DFT-HSE06 gives Al3Ni5 (Cmmm) a density of states within about 0.2 eV of the Fermi level of 0.312 states/eV per atom.

SevenNet-l3i5+D3(BJ) (machine-learned potential) gives In2ScLaO6 (R-3) (uniaxial strain ∥ [11-20]: +1.6%, transverse dimensions constant) an energy relative to the unstrained cell of 2.555 meV/atom and a uniaxial stress, positive in tension of 3.335 GPa.

DFT-HSE06 gives Pb4SSe3 (Pmmm) (remark: doubtful) a mean electron effective mass of 0.16 m_e.

PET-MAD-S 1.6 (machine-learned potential) predicts that ZnPbBiSb (Cc) has an elastic Debye temperature of 158.2 K.

DFT-HSE06 gives Pt3W (P4/mmm) a calculated band gap of 0.00 eV.

B3PW91 gives MgBaO2 (P4/nmm) a volume of 15.1 Å³/atom.

HISS predicts that Ga2NiRh3 (P-3m1) (applied [0001]–[11-20] shear of +1.5%) has a density of states within about 0.2 eV of the Fermi level of 0.161 states/eV per atom, a spin polarisation near the Fermi level of -17.57 %, a largest spin moment on one atom of 1.482 μB, an energy relative to the unstrained cell of 0.904 meV/atom and a shear stress of 1.499 GPa.

AM05 predicts that HfNb3CN2 (Imm2) has a density of states within about 0.2 eV of the Fermi level of 0.449 states/eV per atom.